Computed values

Task: estimate the HSE06 result for the (111) surface of Hf6Zr2N [Fm-3m] (15.4 Å film).
Answer: workfunction 4.66 eV

Q: What does r2SCAN give for the laurionite-type SrHOI (010) surface (4.2 Å thick)?
A: The ionization energy is 6.36 eV.

Q: What does r2SCAN give for antimony incorporated on the phosphorus sublattice in monoclinic lithium barium phosphate (sublattice concentration 1/6)?
A: The computed largest spacing between adjacent energy levels near the Fermi level is 3.992 eV and the computed gap between the highest occupied and lowest unoccupied levels is 3.992 eV.

Task: estimate the vdW-DF3-opt2 result for the Al5NAs4 (010) surface [Cm] (5.8 Å thick).
Answer: E_vac − E_CBM 4.91 eV